Calculated properties

| Compound | Space group | Theory | Bulk modulus [GPa] |
|---|---|---|---|
| Nb3S2 | I4/mmm | r²SCAN | 67 |
| CrMnCoSi | F-43m | r²SCAN | 164 |
| β-ThSi2 | - | r²SCAN | 114 |
| Hf3GaN | Cmcm | GGA-PBEsol | 170 |
| Sr5Mn5O13 | P4/m | r2SCAN+rVV10 | 141 |
| SrLaO2(O2) | Amm2 | r2SCAN+rVV10 | 53 |
| SrYScTe4 | Pnma | r²SCAN | 45 |
| CoAl2F9 | P-3m1 | r²SCAN | 126 |
| CaZn2F6 | P-31m | r2SCAN+rVV10 | 87 |
| Y3Te2 | C2/m | r2SCAN+rVV10 | 57 |
| Na2O2·8H2O | C2/c | r²SCAN | 28 |
| V4Ga2N | I41/amd | r²SCAN | 158 |
| MgNi4O8 | R-3m | r²SCAN | 119 |
| CuGeAsS | R3m | r2SCAN+rVV10 | 80 |
| Ti6Ga2C | P-3m1 | r²SCAN | 132 |
| ZnGaPbBi3 | Imm2 | r2SCAN+rVV10 | 41 |